First-principles data

- Al3Ti (No. 47): PBEsol+DMFT largest lasting moment of a d shell in the paramagnet 0.178 μB, largest instantaneous moment of a d shell 1.659 μB, mass enhancement of the quasiparticles 1.135
- ZrVAg (P4/nmm), at 2.5 GPa: PBEsol+DMFT largest lasting moment of a d shell in the paramagnet 0.259 μB, largest instantaneous moment of a d shell 1.916 μB, mass enhancement of the quasiparticles 1.177